First-principles data

formula, system, method, remark, total ionisation cross section σ_ion for 100 eV electrons [Å²], total ionisation cross section σ_ion for 200 eV electrons [Å²], total ionisation cross section σ_ion for 500 eV electrons [Å²], total ionisation cross section σ_ion for 1000 eV electrons [Å²]
gaseous Ge(GeH3)Cl3, name: trichloro(germyl)germane, binary-encounter-Bethe (BEB) theory on Hartree-Fock orbitals with an ωB97M-V threshold, not checked against measurements, 15.3, 11.6, 6.57, 3.92
gaseous MoCl5(NH2), name: amidopentachloromolybdenum, binary-encounter-Bethe (BEB) theory on Hartree-Fock orbitals with an ωB97M-V threshold, not checked against measurements; Hartree-Fock's electronic state may differ from DFT's, 20.6, 16.3, 9.49, 5.73
gaseous RuH2Cl2, name: dichlorodihydridoruthenium, binary-encounter-Bethe (BEB) theory on Hartree-Fock orbitals with an ωB97M-V threshold, not checked against measurements; Hartree-Fock's electronic state may differ from DFT's, 11.1, 8.86, 5.22, 3.17
gaseous MgMeCl, name: chloro(methyl)magnesium, binary-encounter-Bethe (BEB) theory on Hartree-Fock orbitals with an ωB97M-V threshold, not checked against measurements, 8.58, 6.47, 3.64, 2.17
gaseous CH2Br2, name: dibromomethane, binary-encounter-Bethe (BEB) theory on Hartree-Fock orbitals with an ωB97M-V threshold, not checked against measurements, 9.84, 7.45, 4.21, 2.51
gaseous PO(OH), name: hydroxooxophosphorus, binary-encounter-Bethe (BEB) theory on Hartree-Fock orbitals with an ωB97M-V threshold, not checked against measurements, 5.67, 4.78, 2.94, 1.82
gaseous TiOBr2, name: dibromooxotitanium, binary-encounter-Bethe (BEB) theory on Hartree-Fock orbitals with an ωB97M-V threshold, not checked against measurements; Hartree-Fock's electronic state may differ from DFT's, 11.3, 8.87, 5.20, 3.15
gaseous SbO(OH), name: hydroxooxoantimony, binary-encounter-Bethe (BEB) theory on Hartree-Fock orbitals with an ωB97M-V threshold, not checked against measurements, 7.02, 5.75, 3.46, 2.12
gaseous C2H3Cl, name: chloroethylene, binary-encounter-Bethe (BEB) theory on Hartree-Fock orbitals with an ωB97M-V threshold, not checked against measurements, 7.55, 5.92, 3.44, 2.07
gaseous PH2(CF3), name: (trifluoromethyl)phosphine, binary-encounter-Bethe (BEB) theory on Hartree-Fock orbitals with an ωB97M-V threshold, not checked against measurements, 7.74, 6.74, 4.29, 2.69
gaseous Al(GeH3)Cl2, name: dichloro(germyl)aluminium, binary-encounter-Bethe (BEB) theory on Hartree-Fock orbitals with an ωB97M-V threshold, not checked against measurements, 12.4, 9.30, 5.21, 3.09
gaseous InCl3, name: indium trichloride, binary-encounter-Bethe (BEB) theory on Hartree-Fock orbitals with an ωB97M-V threshold, not checked against measurements, 12.2, 9.76, 5.81, 3.55
gaseous Cd(OH)2, name: dihydroxocadmium, binary-encounter-Bethe (BEB) theory on Hartree-Fock orbitals with an ωB97M-V threshold, not checked against measurements, 7.99, 6.99, 4.48, 2.82
gaseous AlMe(OMe)2, name: dimethoxo(methyl)aluminium, binary-encounter-Bethe (BEB) theory on Hartree-Fock orbitals with an ωB97M-V threshold, not checked against measurements, 14.1, 11.4, 6.80, 4.14
gaseous ZrH2Cl2, name: dichlorodihydridozirconium, binary-encounter-Bethe (BEB) theory on Hartree-Fock orbitals with an ωB97M-V threshold, not checked against measurements; Hartree-Fock's electronic state may differ from DFT's, 10.5, 8.12, 4.68, 2.82
gaseous TeOCl2, name: dichlorooxotellurium, binary-encounter-Bethe (BEB) theory on Hartree-Fock orbitals with an ωB97M-V threshold, not checked against measurements, 10.8, 8.55, 4.99, 3.01
gaseous SeO2Cl, name: chlorodioxoselenium, binary-encounter-Bethe (BEB) theory on Hartree-Fock orbitals with an ωB97M-V threshold, not checked against measurements; its ionization threshold is unsure, 8.14, 6.76, 4.10, 2.52
gaseous OAc, name: the neutral radical of the acetato ligand, binary-encounter-Bethe (BEB) theory on Hartree-Fock orbitals with an ωB97M-V threshold, not checked against measurements, 6.52, 5.60, 3.49, 2.17
gaseous IrO2F, name: fluorodioxoiridium, binary-encounter-Bethe (BEB) theory on Hartree-Fock orbitals with an ωB97M-V threshold, not checked against measurements; its ionization threshold is unsure; Hartree-Fock's electronic state may differ from DFT's, 7.63, 6.81, 4.41, 2.78
gaseous AcOH, name: acetic acid, binary-encounter-Bethe (BEB) theory on Hartree-Fock orbitals with an ωB97M-V threshold, not checked against measurements, 7.21, 6.13, 3.80, 2.35
gaseous PCl5, name: phosphorus pentachloride, binary-encounter-Bethe (BEB) theory on Hartree-Fock orbitals with an ωB97M-V threshold, not checked against measurements, 17.0, 13.2, 7.60, 4.56
gaseous RuO2H, name: hydridodioxoruthenium, binary-encounter-Bethe (BEB) theory on Hartree-Fock orbitals with an ωB97M-V threshold, not checked against measurements; Hartree-Fock's electronic state may differ from DFT's, 7.01, 6.09, 3.86, 2.41
gaseous TiCl2(OH)2, name: dichlorodihydroxotitanium, binary-encounter-Bethe (BEB) theory on Hartree-Fock orbitals with an ωB97M-V threshold, not checked against measurements; Hartree-Fock's electronic state may differ from DFT's, 12.1, 9.91, 5.98, 3.67
gaseous BrO2, name: bromine dioxide, binary-encounter-Bethe (BEB) theory on Hartree-Fock orbitals with an ωB97M-V threshold, not checked against measurements; its ionization threshold is unsure, 5.70, 4.86, 3.01, 1.86